Computed values

## Pb2CuUS5 (space group #36)
r2SCAN shifted to the HSE06 gap results
static index of refraction (electronic only): 2.99
high-frequency dielectric constant ε∞: 8.92
index of refraction n for 589 nm light: 3.50
birefringence in the long-wavelength limit: 0.247
birefringence at 589 nm: 0.431
direct absorption edge (α = 1 μm⁻¹): 1.56 eV

## Hf2CoIr (space group #123)
r2SCAN results
size of the spin moment per cobalt atom with spin-orbit interaction included: 1.63 Bohr magnetons
size of the spin moment per iridium atom with spin-orbit interaction included: 0.20 Bohr magnetons
net spin magnetic moment including spin–orbit interaction: 0.17 μB per formula unit

## CoMn2(PO4)3 (space group #2)
r2SCAN+U results
saturation magnetic polarisation Js: 0.17 T

## HfNi4Ag (space group F-43m)
r2SCAN results
remark: metallic, and in good metals electrons carry most of the heat
Pugh's ratio B/G: 2.08
vl: 5.35 km/s
transverse elastic wave velocity vt: 2.90 km/s
Debye velocity: 3.23 km/s
TD: 411 K
minimum phonon thermal conductivity: 1.1 W m-1 K-1